{"formula": "ThMnCo₄", "sg": "F4̄3m", "xc": "r2SCAN", "average volume per atom [Å3/atom]": 14.5}